Calculated properties

monoclinic RbCsPb2As2 in C2/m | SevenNet-l3i5 (machine-learned potential) | bulk modulus K 21 GPa
monoclinic KSnFI2 in P21/m | MS-PBEl (remark: doubtful: it includes the strain energy of another functional's geometry) | heat of formation -1.41 eV/atom
tetragonal BiAg2GaS4 in I-4 | LDA | heat of formation -0.37 eV/atom
cubic MnFeAl2 in Fm-3m | PBEsol+DMFT | largest local d moment surviving at long times in the paramagnet 2.566 Bohr magnetons | maximum short-time (τ = 0) d-shell moment 2.926 Bohr magnetons
monoclinic BiSbGeO5 in Cm, +2.4% strain along [001], no Poisson relaxation | AM05 | theoretical smallest direct gap 2.334 eV
trigonal KRhS2 in P-3m1 | HSE | unit-cell parameter a 3.641 Å | length of lattice vector c 6.993 Å | mass per unit volume 4.263 g cm⁻³ | average distance from each atom to its closest neighbor 2.586 Å
Cu3As in Pm-3m | GGA-PBEsol | theoretical smallest direct gap 0.679 eV
monoclinic InAu2Bi in Pm, P = 8 GPa | GGA-PBEsol | average volume per atom 20.7 Å3/atom